- ZrHgS2 (R-3m): PET-MAD-S 1.6 (machine-learned potential) lowest zone-center optical phonon frequency (negative if imaginary) 12.10 1/cm
- Ba3LaTi4O12 (P4/mmm), neutral barium-site vacancy (site 2 of 3), 40-atom host supercell, chemical potentials taken from the elemental phases: PBEsol defect formation enthalpy ΔH_f 4.33 eV
- La2Pd3PtAgGa3 (Cm): PET-OMat-S (machine-learned potential) atomic volume 20.2 Å^3/atom
- Y2Pd6Sb3 (P-62m), (10-10) surface, 6.6 Å film: HSE06 DOS within ~0.2 eV of E_F 0.398 states/eV per atom
- La3In4Ge (I4/mcm), neutral germanium-site vacancy, 32-atom host supercell, chemical potentials taken from the elemental phases: HSE06 (remark: doubtful: it includes the strain energy of another functional's geometry) defect formation enthalpy ΔH_f 0.97 eV
- Hf2MoZn2 (Cmmm), (100) surface, 5.4 Å film: PBEsol surface energy 1.91 J m-2
- Y3BiO6 (R-3): LDA calculated widest band gap in the vicinity of the Fermi level 2.775 eV, calculated occupied-unoccupied gap 2.775 eV
- LaAu4Sb (F-43m), neutral interstitial boron, supercell size: 24 atoms: WC DOS within ~0.4 eV of E_F 0.386 states/eV per atom
- MgTi2FeIr2Ga2 (P-4m2), neutral Ti-on-Ir antisite (8-fold site), 32-atom cell: PBEsol+DMFT largest screened d-shell local moment in the paramagnetic phase 0.802 Bohr magnetons, largest equal-time local magnetic moment of any d shell 1.901 Bohr magnetons
- Mn8Si (I4/mmm), (110) surface, 20.8 Å film: PBEsol (remark: doubtful) calculated E_g 0.00 eV
- rutile TiO2 (P42/mnm), (001) surface, 4.4 Å film: r2SCAN calculated direct band gap 1.819 eV [expt.: bulk TiO2 (rutile, P42/mnm): smallest direct gap 3.2 eV]
- BaPd2Ga (P63/mmc), (10-10) surface, 7.6 Å film: HSE06 calculated E_g 0.00 eV